Calculations on the recoil ejection of Si(NH2) from the surface of Si(100)-(2×1), with one NH2 and one H on each dimer, and every NH2 on the same side of the row (center-of-mass impulse on Si(NH2) along the outward normal, with its Si atom 2.25 Å below the highest atom and 3 Si-Si bonds to the substrate, cell area 1.18 nm², T = 0 K) with PBEsol on r2SCAN geometries (remark: the same calculation in r2SCAN missed its lab check on differences between elements' cohesive energies) yield an E_removal (neutral Si(NH2) to infinite separation, unrelaxed) of 6.18 eV.
Calculations on the recoil ejection of CuCl from the surface of (111) surface of copper, initially bare, with 4.6 chlorine atoms added per square nanometer (kick along the outward normal to the group CuCl as a whole with ligands that it shared with its neighbours, which has 9 Cu-Cu and 2 Cl-Cu bonds to the surface and whose Cu lies 1.82 Å below the highest atom, 0.66 nm² cell at 0 K) with PBEsol on r2SCAN geometries (remark: the same calculation in r2SCAN missed its lab check on differences between elements' cohesive energies) yield an E_removal (neutral CuCl to infinite separation, unrelaxed) of 5.04 eV.